DFT results

[DFT-r2SCAN] Ca2Au4Zn5 (Fmmm): volume-normalized absorption cross section of a small nanosphere in water (400–700 nm) = 23 μm²/μm³, volume-normalized absorption cross section of a small nanosphere in water (700–1350 nm) = 4.7 μm²/μm³
[DFT-r2SCAN] Hf2NiSi2 (P4/mbm): volume-normalized absorption cross section of a small nanosphere in water (400–700 nm) = 13 μm²/μm³, volume-normalized absorption cross section of a small nanosphere in water (700–1350 nm) = 3.5 μm²/μm³
[DFT-r2SCAN] PdCu2Au (Fm-3m): volume-normalized absorption cross section of a small nanosphere in water (400–700 nm) = 23 μm²/μm³, volume-normalized absorption cross section of a small nanosphere in water (700–1350 nm) = 4.8 μm²/μm³
[DFT-r2SCAN] MnCuAl2 (P4/mmm): volume-normalized absorption cross section of a small nanosphere in water (400–700 nm) = 16 μm²/μm³, volume-normalized absorption cross section of a small nanosphere in water (700–1350 nm) = 7.9 μm²/μm³
[DFT-r2SCAN] Pd15Zn4Bi (P4/mmm): volume-normalized absorption cross section of a small nanosphere in water (400–700 nm) = 15 μm²/μm³, volume-normalized absorption cross section of a small nanosphere in water (700–1350 nm) = 4.6 μm²/μm³
[DFT-r2SCAN] Ca3Cu4Si4 (Immm): volume-normalized absorption cross section of a small nanosphere in water (400–700 nm) = 26 μm²/μm³, volume-normalized absorption cross section of a small nanosphere in water (700–1350 nm) = 9.2 μm²/μm³
[DFT-r2SCAN] ScZr3 (Imm2): volume-normalized absorption cross section of a small nanosphere in water (400–700 nm) = 13 μm²/μm³, volume-normalized absorption cross section of a small nanosphere in water (700–1350 nm) = 4.5 μm²/μm³
[DFT-r2SCAN] Ca5Ag2Ga (I4/mcm): volume-normalized absorption cross section of a small nanosphere in water (400–700 nm) = 44 μm²/μm³, volume-normalized absorption cross section of a small nanosphere in water (700–1350 nm) = 5.2 μm²/μm³